Within r2SCAN+rVV10, tetragonal Sn(101) deposited on cubic BeS(111)B, lattice match 2 (remark: this method failed a lab check: work of separation) is found to have a work of separation (WoS) of 0.601 J/m^2.
tetragonal CuGaS2(101) deposited on monoclinic HfZrO4(102) [ferroelectric hafnia (210)] was studied in r2SCAN+rVV10, where its work of separation (WoS) equals 1.11 J/m^2, its shortest distance across the interface equals 1.92 Å and its interface dipole Δ equals 1.48 eV.
Within r2SCAN+rVV10, D0a TaNi3(010) deposited on cubic BAs(110) (remark: this method failed a lab check: work of separation) is found to have a work of separation (WoS) of 3.38 J/m^2.
hexagonal CdS(10-10) deposited on tetragonal MgSiAs2(110) was studied in r2SCAN+rVV10, where its work of separation (WoS) equals 0.671 J/m^2, its shortest distance across the interface equals 2.29 Å and its interface dipole Δ equals 0.348 eV.
monoclinic Pd5B2(100) deposited on zinc-blende AlSb(110) was studied in r2SCAN+rVV10 (remark: this method failed a lab check: work of separation), where its work of separation (WoS) equals 2.30 J/m^2.
fcc Al(100) deposited on hexagonal InN(10-10) was studied in r2SCAN+rVV10 (remark: this method failed a lab check: work of separation), where its work of separation (WoS) equals 2.18 J/m^2.
P63mc CdSe(11-20) on P42/mnm MgSb2O6(001) was studied in r2SCAN+rVV10, where its work of separation (WoS) equals 1.02 J/m^2, its shortest distance across the interface equals 2.14 Å and its interface dipole Δ equals -0.405 eV.
P63mc CdBr2(0001) [4H polytype] on P42/mmc PtS(100), fit 2 was studied in r2SCAN+rVV10, where its work of separation (WoS) equals 0.460 J/m^2, its shortest distance across the interface equals 2.49 Å and its interface dipole Δ equals -1.14 eV.
Re(0001) on orthorhombic perovskite-type LaInO3(001) was studied in r2SCAN+rVV10 (remark: this method failed a lab check: a work of adhesion's change between two substrates), where its interfacial cleavage energy equals 2.24 J/m^2, its adhesion energy W_ad (capped at twice the metal's surface energy) equals 2.24 J/m^2 and its contact angle θ equals 108 degrees.
Within r2SCAN+rVV10, hexagonal Be(0001) deposited on hexagonal AlN(10-10) (remark: this method failed a lab check: work of separation) is found to have a work of separation (WoS) of 1.89 J/m^2.
cubic SrF2(110) deposited on orthorhombic SrV2O6(001) was studied in r2SCAN+rVV10, where its work of separation (WoS) equals 0.562 J/m^2, its shortest distance across the interface equals 2.43 Å and its interface dipole Δ equals -1.31 eV.
Within r2SCAN+rVV10, hexagonal NbSi2(0001) deposited on orthorhombic Co2Si(101) is found to have a work of separation (WoS) of 4.71 J/m^2, a shortest distance across the interface of 2.17 Å and a contact potential difference (CPD) of -0.724 eV.
Within r2SCAN+rVV10, hexagonal NbSe2(0001) deposited on hexagonal Pt2B(10-10) is found to have a work of separation (WoS) of 1.26 J/m^2, a shortest distance across the interface of 2.16 Å and a contact potential difference (CPD) of 0.225 eV.
Within r2SCAN+rVV10, cubic YZn(100) deposited on cubic LiCl(100) (remark: this method failed a lab check: work of separation) is found to have a work of separation (WoS) of 0.894 J/m^2.
Within r2SCAN+rVV10, hexagonal MoSe2(0001) deposited on β-TeO3(0001) is found to have a work of separation (WoS) of 0.786 J/m^2, a shortest distance across the interface of 1.67 Å and an interface dipole Δ of -2.24 eV.
trigonal SnS2(0001) deposited on hexagonal GaN(0001)A was studied in r2SCAN+rVV10, where its work of separation (WoS) equals 1.26 J/m^2, its shortest distance across the interface equals 1.66 Å and its interface dipole Δ equals 0.423 eV.